First-principles data

Compound, Symmetry, Case, experimental value, Method, Remark, Ionisation energy [eV]
GaAlSe3, -, 2D slab, -, HSE12s, -, 6.92
(100) HgS surface, Pmmn, film 6.3 angstroms in thickness, HgS (phase not stated): ionisation energy 5.9 eV (photoelectric threshold), PBEsol, -, 5.82
(001) FeNb2O6 surface, C2/m, film 17.9 angstroms in thickness, -, r²SCAN+rVV10, -, 3.66
(10-10) Sc2S3 surface, R-3c, film 7.4 angstroms in thickness, -, HSE06, -, 7.01
Sn2PtS5Se, -, "neutral Sn vacancy (next to 5 S and 1 Se) in a sheet, 27-atom cell", -, r2SCAN, doubtful, 6.37
(101) K2MnCl4Br2 surface, I4/mmm, film 5.7 angstroms in thickness, -, HISS, -, 7.71
(001) CsGaBr4 surface, Pnma, film 10.0 angstroms in thickness, -, HSE06, -, 7.93
(010) ZnGaNO surface, Pmc21, film 5.6 angstroms in thickness, -, r2SCAN, -, 6.11
WMoS3Se, Pmn21, "2D slab, 3 monolayers", -, HSE06+D3, doubtful, 6.12
In3Ga2As4Sb, Cm, "(010) surface, 4.2 Å film", -, HSE06, -, 5.47
TlCO2H, -, "(001)-oriented film, ca. 9 Å thick, outermost oxygen exchanged for selenium", -, HSE06, -, 6.18
(100) MgZn2Te3 surface, I-4m2, film 8.7 angstroms in thickness, -, HISS, -, 6.22